First-principles data

| Formula | Space group | System | Functional | Remark | Result |
|---|---|---|---|---|---|
| rutile GeO2 | P42/mnm | Fe on Ge's site, net spin 4 μB at charge 0 and 5 μB at charge -1, in a metastable form at charge 0 | DD-r2SCAN | - | (0/−) CTL above the VBM 1.22 eV; (0/−) CTL below the CBM 3.78 eV |
| amorphous GaZnO_x (Ga/Zn = 2/1) | - | Ga atom (neighbours O at 1.80, 1.81, 1.90 and 1.96 Å; nearest metal Zn at 2.89 Å; 4.81 Å from the defect) at an O vacancy (charge +1; the missing O was bonded to 2 Ga and 1 Zn; nearest metals Ga at 1.7 Å, Zn at 2.3 Å, Ga at 3.1 Å, Ga at 3.3 Å and Ga at 3.4 Å) | r2SCAN | a learned potential made the glass; it may ionize in a larger cell; this form is never the stable one in HSE06 | local s spin magnetization inside the PAW sphere 0.003 electrons; p-orbital spin population in the atom's PAW sphere 0.001 electrons; d-orbital spin population in the atom's PAW sphere 0.000 electrons |
| zirconium silicate | I4$_{1}$/amd | vacancy–La complex (v$_{O}$–La$_{Zr}$), net charge -2, electron spin 1/2, roughly Cs local symmetry | DD-PBE0 on HSE06 geometries | - | net unpaired spin on all lanthanum atoms combined 0.10 electrons; net unpaired spin on all oxygen atoms combined 0.22 electrons; net unpaired spin on all silicon atoms combined 0.12 electrons; net unpaired spin on all zirconium atoms combined 0.56 electrons |
| Ir | Fm-3m | Al-F pair (Al on Ir's site and F off-centre on a vacant Ir site), 108-site supercell, 4.41 Å apart, on lattice sites 4.72 Å apart, sharing 1 host neighbour, F beside 3 Ir | r2SCAN | this method missed its lab check on indium's pairs in Cu and Ag; may include binding to the vacancy beside F | binding energy (positive for attraction) 0.072 eV |
| low-density amorphous InGaZnO$_{4}$ (5.53 g/cm³) | - | In atom (neighbours O at 2.08, 2.13, 2.14, 2.41 and 2.58 Å; nearest metal Ga at 3.10 Å; 1.93 Å from the defect) with the most spin in its sphere at an O vacancy with one H 3.2 Å away (charge 0; as H on metal; the missing O was bonded to 3 In and 1 Ga; the metals nearest to the vacant site are In at 1.9 Å, Zn at 2.1 Å, In at 2.3 Å, Ga at 3.0 Å and Ga at 3.5 Å) | r2SCAN | not checked against measurements; a learned potential made the glass; this method's Ga and In couplings were 30 to 70% too small in two measured radicals; the isotropic part lacks core polarization; this form is never the stable one in HSE06 | isotropic hyperfine interaction with the indium-115 nucleus 3813 MHz; smallest-magnitude principal value of the ¹¹⁵In hyperfine tensor 3745 MHz; principal hyperfine parameter A$_{ii}$ of ¹¹⁵In (second largest in magnitude) 3750 MHz; ¹¹⁵In hyperfine coupling tensor principal component (largest in magnitude) 3944 MHz |
| unsupported 8-cation-layer HfO$_{2}$ (101) slab cleaved from the monoclinic P21/c phase | - | adsorbate density 3 H$_{2}$O/41 Å² on each face | PBEsol on r2SCAN+rVV10 geometries | not checked against measurements | total energy referenced to the bulk monoclinic (P21/c) crystal and isolated H$_{2}$O molecules at T = 0 K -13.5 meV per cation |
| gas-phase ligand-exchange reaction RhF$_{6}$ + SiH$_{3}$N(CH$_{3}$)$_{2}$ → Rh(N(CH$_{3}$)$_{2}$)F$_{5}$ + SiH$_{3}$F | - | - | ωB97X-D3(BJ) | spin-contaminated | new Rh–N bond length in the first product 1.96 Å; BO_Mayer(Rh–N) of the new bond in product 1 0.70; Hirshfeld partial charge on the Rh atom of the first product 0.86 e |
| I transfer from adsorbed SiICH3 to the Si/Ti-terminated C54-TiSi2(131) surface (unit cell with a < b < c) to give SiCH3* and I* | - | - | harmonic transition-state theory on RPBE//rev-vdW-DF2 | - | base-10 logarithm of the forward reaction rate constant in s⁻¹ at 200 °C 11.4; base-10 logarithm of the forward reaction rate constant in s⁻¹ at 300 °C 11.5; base-10 logarithm of the forward reaction rate constant in s⁻¹ at 400 °C 11.6; log10 of the reverse reaction rate per site in s⁻¹ at unit coverages and 300 °C 2.5 |
| gaseous Rh(PH3) | - | name: (phosphine)rhodium | binary-encounter-Bethe (BEB) theory on G0W0 levels//ωB97X-D3(BJ) | not checked against measurements | electron-impact total ionization cross section (TICS) at 8 eV 0.297 Å²; electron-impact total ionization cross section (TICS) at 10 eV 1.58 Å²; electron-impact total ionization cross section (TICS) at 12 eV 2.87 Å²; electron-impact total ionization cross section (TICS) at 15 eV 4.92 Å²; electron-impact total ionization cross section (TICS) at 20 eV 7.90 Å²; electron-impact total ionization cross section (TICS) at 30 eV 11.4 Å² |
| MgZnO$_{2}$ (Pmc2₁) with Ce replacing 3.12% of the Mg atoms, a dopant density of 6.6×10²⁰ cm⁻³ | - | neutral dopants arranged periodically in an ordered alloy, fixed undoped r2SCAN cell, without spin-orbit interaction | TASK on r2SCAN geometries | not checked against measurements | Ce character of the CBM 3.9 %; spin splitting at the bottom of the conduction band (E$_{minority}$ − E$_{majority}$) 0.027 eV |
| [VF$_{5}$(OH)]²⁻ in aqueous solution | - | octahedral, S = 1/2 | ωB97M-V/SMD//B3LYP-D4 with no outer waters | - | V partial atomic charge (IAO) 1.69 e; mean q$_{IAO}$ per F ligand -0.64 e; sum of IAO atomic charges over the OH ligand -0.51 e; most positive IAO partial charge among the hydrogen atoms 0.379 e; integrated spin density on V 0.97 |
| amorphous phase of In-Ga-Zn-O with 1:1:4 cation stoichiometry | - | O atom (bonded to 1 In and 3 Zn; 4.00 Å from the defect) at interstitial H (charge -1; as H on metal; nearest metals Zn at 1.7 Å, In at 2.0 Å, Zn at 2.8 Å, In at 3.3 Å and Zn at 3.4 Å) | r2SCAN | such values missed their lab check; a learned potential made the glass; usually not the lowest form at this charge | oxygen-17 quadrupolar coupling C_Q -3.04 MHz; quadrupolar asymmetry parameter η$_{Q}$ 0.36 |
| N vacancy in the interfacial region of pseudomorphic Al$_{0.25}$Ga$_{0.75}$N on GaN(0001) | - | 6.2 Å into the GaN from interface 2, the N face, (000-1), of GaN against Al0.25Ga0.75N, total charge +2, reaction: H in the N vacancy → the vacancy + H on a nearby anion | HSE06 | one path at one site in one model; not checked against measurements | energy barrier from the initial state to the transition state 2.40 eV |
| HZO | Pc | vacancy–vacancy complex (v$_{O}$–v$_{O}$), on the O site with 2 Hf + 1 Zr neighbours at a mean 2.11 Å and the O site with 2 Hf + 2 Zr neighbours at a mean 2.19 Å, net spin 1 μB at charge -1 and 0 μB at charge -2, metastable configuration at charge -1 | r2SCAN | one charge is never the lowest (negative U) | configuration-coordinate difference ΔQ between the q = -1 and q = -2 equilibrium geometries 4.82 amu^½ Å; largest atomic displacement between the -1 and -2 charge states 0.43 Å |
| the reaction Ti(CH3)Cl* → TiCl* + CH3* on Al-terminated Al3Ti(110) precovered with 5.7 Al(CH3) per nm² | - | 1.4 nm² cell | harmonic transition-state theory on optB88-vdW//rev-vdW-DF2 | the same calculation in rev-vdW-DF2 missed its lab check on clean surfaces' barriers; the layer rearranges into a lower form than its reference; the layer has a lower arrangement that the search missed; the saddle has no imaginary mode on a rigid slab; the search may have missed a lower arrangement of the layer | log10 of the reverse reaction rate per site in s⁻¹ at unit coverages and 300 °C 5.2 |
| an extra C atom in amorphous TaC | - | mean over cells, without zero-point energy | r2SCAN | not checked against measurements; the glass itself settled at a site, which makes this unsure; a cell of the glass isn't fully settled; the settled glass's own saddles weren't calculated, which makes the barrier unsure; a most stable site has a host atom moved to another place, and a lower one may have been missed; the chain of hops may not join up in DFT; exchange with the host's own atoms wasn't searched, and may be easier; for H in metallic glasses such barriers are mostly above the measured ones; a learned potential made the glass | diffusion barrier 3.24 eV |
| clean bixbyite In$_{2}$O$_{3}$(111) surface | - | surface In atom (bonded to 5 O; 0.9 Å below the adsorbate-free surface's top heavy atom) beside intact adsorbed MoF6, coverage = 0.56/nm2 | HSE06 ΔSCF on r2SCAN+rVV10 geometries | its lab check passed, but had no case like this; partly dissociated, with a bond stretched by over 18%; its calibration, in a metal, may not carry over; at best metastable, as a reacted form is lower; a bond of the surface opens | In 3d5/2 core-level binding energy (CLBE, from the surface's pre-adsorption vacuum level, aligned to one measured peak) 449.46 eV |
| amorphous GaZnO_x (Ga/Zn = 5/1) | - | O atom (bonded to 3 Ga; 2.85 Å from the defect) at an O vacancy (charge 0; the missing O was bonded to 3 Ga; nearest metals Ga at 1.5 Å, Ga at 1.7 Å, Ga at 2.9 Å, Ga at 3.0 Å and Zn at 3.5 Å) | LAK on r2SCAN geometries | such values missed their lab check; a learned potential made the glass | oxygen-17 quadrupolar coupling C_Q 4.75 MHz |
| a shorted capacitor of tetragonal (P4mm) PbZr0.5Ti0.5O3 (001) between Ni(001) electrodes | - | 16 cation planes thick, ending in (Zr,Ti)O2 below and PbO above, ordered alloy, fcc Ni strained to fit the film, single domain, polarized toward the top interface, at the interface that the polarization points away from | r2SCAN+rVV10 | not checked against measurements | d(outermost film cations–first electrode plane) 2.30 Å; rumpling of the electrode's first atomic plane 0.52 Å; Bader charge per unit area of the electrode half nearer the interface 2.59 e/nm²; mean magnetic moment in the electrode's first plane 0.82 μB; average net charge on the film's outermost oxygen atoms from Bader analysis -1.22 e; height of the film's outermost O atom relative to its last cation plane 0.34 Å |
| pristine α-Al$_{2}$O$_{3}$(0001) | - | F atom (in F4W; bonded to W; one of 2 alike) of the adsorbed product of the step WF5* → WF4* + F* (earlier: WF6 dissociates at its bond to F), coverage = 0.73/nm2 | HSE06 ΔSCF on r2SCAN+rVV10 geometries | not checked against measurements; the product may have lower forms; less sure, as electrons probably drifted into a level that the hole pulls down | F 1s core-level shift (CLS) from the line of F bound to W in gas-phase WF$_{6}$ -3.09 eV |
| the reaction CHCHCHCHC* → CHCCHCHC* + H* on Al/Cu-terminated η2-CuAl(001) (axes b < c < a) | - | - | RPBE//rev-vdW-DF2 | - | intrinsic activation energy of the surface step, from the adsorbed reactant 1.60 eV |
| polar o-phase (Pca21) Hf$_{0.5}$Zr$_{0.5}$O$_{2}$ (100) film with 6 layers of metal ions and vacuum on both sides | - | c as polar axis, alternating Hf and Zr planes, 1×2 cell, no passivation, 2 In for Hf with 1 O vacancy per cell of 51 Å², dopants in the sub-surface cation layer at the face lower in vacuum level before doping | r2SCAN on r2SCAN+rVV10 geometries | the same calculation in r2SCAN+rVV10 missed its lab check; the doped film is only metastable with the dopants in the middle; includes a rearrangement of a face with the dopants in the middle | ΔE$_{seg}$(In) relative to the middle of the film, < 0 if favorable -0.058 eV per In |
| amorphous Ga-Zn oxide (Ga:Zn = 1:5) | - | Ga atom (with a share of the trapped electrons; neighbours O at 1.85, 1.85 and 1.90 Å; nearest metal Zn at 2.53 Å; 2.56 Å from the defect) at interstitial H (charge -1; as a hydroxyl; nearest metals Zn at 2.3 Å, Zn at 2.4 Å, Zn at 2.6 Å, Ga at 2.6 Å and Zn at 2.6 Å) | HSE06 ΔSCF on r2SCAN geometries | not checked against measurements; a learned potential made the glass; metals trap two of the electrons, and in HSE06 such forms are almost never as stable as charge +1; includes a lasting rearrangement of the glass; without the cell's charged background, about 0.2 eV higher per unit of positive charge | XPS chemical shift ΔE$_{b}$ of the Ga 2p level relative to its mean in the defect-free film -0.22 eV |
| the transition state in the aqueous cleavage of the Ge-O bond of Ge(OH)3-OGe(OH)3 (a cluster model of GeO2) by water | - | no further explicit waters, etchant at 1 mol/L, direct path with no adduct; at this point: Ge-O forms, Ge-O breaks and H transfer | ωB97M-V/SMD//B3LYP-D4 | - | Wiberg bond order between the central Ge and the leaving O 0.25; IAO atomic charge at the Ge centre 1.76 e; IAO charge on the leaving O -0.96 e; Wiberg bond index of the forming Ge–O bond 0.51 |